Simulation summary

HSE06 on r2SCAN geometries run on amorphous multicomponent oxide with In, Ga and Zn cations in a mole ratio of 2:3:1, Ga atom (bonded to 4 O; 3.07 Å from the defect) at interstitial H (charge +1; as a hydroxyl; nearest metals Zn at 2.5 Å, In at 2.7 Å, Zn at 2.7 Å, In at 2.8 Å and Ga at 3.1 Å) (remark: such values missed their lab check; a learned potential made the glass; includes a lasting rearrangement of the glass) finished: quadrupole interaction constant C_Q of the ⁷¹Ga nucleus = -10.2 MHz
LAK on r2SCAN geometries run on a-In-Ga-O (cation ratio In:Ga = 3:1), Ga atom (bonded to 5 O; to 6 O without the defect; 2.27 Å from the defect) at an O vacancy (charge +2; the missing O was bonded to 2 In and 1 Ga; nearest metals In at 2.3 Å, Ga at 2.3 Å, In at 2.4 Å, Ga at 3.2 Å and In at 3.4 Å) (remark: such values missed their lab check; a learned potential made the glass; includes a lasting rearrangement of the glass) finished: quadrupole interaction constant C_Q of the ⁷¹Ga nucleus = -23.2 MHz
LAK on r2SCAN geometries run on a-InGaZnO4 (low density, 5.24 g/cc), Ga atom (bonded to 4 O; 2.53 Å from the defect) at an O vacancy (charge +2; the missing O was bonded to 1 In, 1 Ga and 1 Zn; nearest metals Zn at 1.8 Å, In at 2.3 Å, Ga at 2.5 Å, Ga at 3.5 Å and In at 4.0 Å) (remark: such values missed their lab check; a learned potential made the glass; includes a lasting rearrangement of the glass) finished: quadrupole interaction constant C_Q of the ⁷¹Ga nucleus = -18.6 MHz
HSE06 on r2SCAN geometries run on amorphous In-Ga-Zn oxide (In:Ga:Zn = 10:1:1), Ga atom (bonded to 4 O; to 5 O without the defect; 3.81 Å from the defect) at interstitial H (charge -1; as a hydroxyl; nearest metals In at 2.5 Å, In at 2.6 Å, In at 2.7 Å, In at 2.7 Å and In at 3.0 Å) (remark: such values missed their lab check; a learned potential made the glass; it may ionize in a larger cell; metals trap two of the electrons, and in HSE06 such forms are almost never as stable as charge +1; includes a lasting rearrangement of the glass) finished: quadrupole interaction constant C_Q of the ⁷¹Ga nucleus = 27.1 MHz
LAK on r2SCAN geometries run on amorphous In-Ga-Zn oxide (In:Ga:Zn = 1:4:1), Ga atom (bonded to 4 O; 3.18 Å from the defect) at an O vacancy holding one H (charge +1; as H on metal; the missing O was bonded to 1 In and 3 Ga; nearest metals Ga at 1.9 Å, Ga at 2.1 Å, Ga at 2.5 Å, In at 2.5 Å and Ga at 3.2 Å) (remark: such values missed their lab check; a learned potential made the glass) finished: quadrupole interaction constant C_Q of the ⁷¹Ga nucleus = 15.8 MHz
r²SCAN run on amorphous In-Ga oxide (In:Ga = 1:5), Ga atom (bonded to 4 O; 3.75 Å from the defect) at an O vacancy (charge 0; the missing O was bonded to 3 Ga; nearest metals Ga at 1.5 Å, Ga at 2.0 Å, Ga at 2.1 Å, In at 3.5 Å and Ga at 3.7 Å) (remark: such values missed their lab check; a learned potential made the glass) finished: quadrupole interaction constant C_Q of the ⁷¹Ga nucleus = 25.3 MHz, electric-field-gradient (EFG) asymmetry η = 0.73
r²SCAN run on a-Ga-Zn-O (cation ratio Ga:Zn = 1:1), Ga atom (bonded to 4 O; 3.68 Å from the defect) at interstitial H (charge -1; as H on metal; nearest metals Zn at 1.7 Å, Zn at 1.7 Å, Zn at 2.8 Å, Zn at 3.1 Å and Ga at 3.2 Å) (remark: such values missed their lab check; a learned potential made the glass; usually not the lowest form at this charge) finished: quadrupole interaction constant C_Q of the ⁷¹Ga nucleus = 16.5 MHz, electric-field-gradient (EFG) asymmetry η = 0.73
r²SCAN run on amorphous-phase Ga2O3, Ga atom (with a share of the trapped electrons; neighbours O at 1.88, 1.95 and 1.97 Å; nearest metal Ga at 2.42 Å; 1.38 Å from the defect) at an O vacancy with one H 2.1 Å away (charge -1; as H on metal; the missing O was bonded to 3 Ga; the metals nearest to the vacant site are Ga at 1.4 Å, Ga at 1.6 Å, Ga at 2.2 Å, Ga at 3.2 Å and Ga at 3.6 Å) (remark: such values missed their lab check; a learned potential made the glass; metals trap two of the electrons) finished: quadrupole interaction constant C_Q of the ⁷¹Ga nucleus = -18.5 MHz, electric-field-gradient (EFG) asymmetry η = 0.78
HSE06 on r2SCAN geometries run on a-Ga-Zn-O (cation ratio Ga:Zn = 2:1), Ga atom (bonded to 4 O; 3.52 Å from the defect) at an O vacancy holding two H (charge 0; as two H on metals; the missing O was bonded to 3 Ga; nearest metals Ga at 1.8 Å, Ga at 2.1 Å, Ga at 2.2 Å, Zn at 3.4 Å and Ga at 3.5 Å) (remark: such values missed their lab check; a learned potential made the glass) finished: quadrupole interaction constant C_Q of the ⁷¹Ga nucleus = 30.6 MHz
HSE06 on r2SCAN geometries run on amorphous In-Ga oxide (In:Ga = 2:1), Ga atom (bonded to 5 O; 3.98 Å from the defect) at an O vacancy (charge +2; the missing O was bonded to 4 In; nearest metals In at 2.2 Å, In at 2.3 Å, In at 2.3 Å, In at 2.5 Å and In at 3.6 Å) (remark: such values missed their lab check; a learned potential made the glass) finished: quadrupole interaction constant C_Q of the ⁷¹Ga nucleus = 9.7 MHz
LAK on r2SCAN geometries run on a-Ga-Zn-O (cation ratio Ga:Zn = 5:1), Ga atom (bonded to 4 O at 1.79 to 1.87 Å), non-defective cell, melt-quench realization 8 (remark: such values missed their lab check; a learned potential made the glass; the sign means little, as η is near 1) finished: quadrupole interaction constant C_Q of the ⁷¹Ga nucleus = -15.2 MHz
LAK on r2SCAN geometries run on amorphous multicomponent oxide with In, Ga and Zn cations in a mole ratio of 1:3:2, Ga atom (bonded to 4 O; 3.55 Å from the defect) at interstitial H (charge -1; as a hydroxyl; nearest metals Zn at 2.4 Å, Zn at 2.4 Å, Zn at 2.4 Å, Ga at 2.6 Å and In at 2.7 Å) (remark: such values missed their lab check; a learned potential made the glass; metals trap two of the electrons, and in HSE06 such forms are almost never as stable as charge +1; includes a lasting rearrangement of the glass) finished: quadrupole interaction constant C_Q of the ⁷¹Ga nucleus = -20.8 MHz
r²SCAN run on a-In-Ga-O (cation ratio In:Ga = 1:2), Ga atom (bonded to 5 O; to 4 O without the defect; 3.86 Å from the defect) at an O vacancy holding one H (charge +1; as H on metal; the missing O was bonded to 3 Ga; nearest metals Ga at 1.7 Å, Ga at 1.9 Å, Ga at 2.2 Å, In at 3.2 Å and Ga at 3.7 Å) (remark: such values missed their lab check; a learned potential made the glass; includes a lasting rearrangement of the glass; the sign means little, as η is near 1) finished: quadrupole interaction constant C_Q of the ⁷¹Ga nucleus = -18.3 MHz, electric-field-gradient (EFG) asymmetry η = 0.91
LAK on r2SCAN geometries run on amorphous multicomponent oxide with In, Ga and Zn cations in a mole ratio of 3:1:1, Ga atom (bonded to 4 O; 3.53 Å from the defect) at an O vacancy (charge 0; the missing O was bonded to 2 In and 1 Ga; nearest metals In at 1.4 Å, Ga at 1.8 Å, In at 2.9 Å, In at 3.3 Å and Zn at 3.5 Å) (remark: such values missed their lab check; a learned potential made the glass; includes a lasting rearrangement of the glass) finished: quadrupole interaction constant C_Q of the ⁷¹Ga nucleus = -14.9 MHz
LAK on r2SCAN geometries run on amorphous multicomponent oxide with In, Ga and Zn cations in a mole ratio of 2:1:3, Ga atom (bonded to 4 O; 2.61 Å from the defect) at an O vacancy (charge +2; the missing O was bonded to 3 In and 1 Ga; nearest metals In at 2.2 Å, In at 2.3 Å, In at 2.5 Å, Ga at 2.6 Å and Ga at 3.1 Å) (remark: such values missed their lab check; a learned potential made the glass) finished: quadrupole interaction constant C_Q of the ⁷¹Ga nucleus = -12.0 MHz
r²SCAN run on a-Ga-Zn-O (cation ratio Ga:Zn = 1:2), Ga atom (bonded to 4 O; 3.60 Å from the defect) (the lower in coupling of 2 such) at an O vacancy holding one H (charge +1; as H on metal; the missing O was bonded to 1 Ga and 3 Zn; nearest metals Ga at 1.8 Å, Zn at 2.3 Å, Zn at 2.4 Å, Zn at 2.5 Å and Zn at 3.6 Å) (remark: such values missed their lab check; a learned potential made the glass; the sign means little, as η is near 1) finished: quadrupole interaction constant C_Q of the ⁷¹Ga nucleus = 9.6 MHz, electric-field-gradient (EFG) asymmetry η = 0.99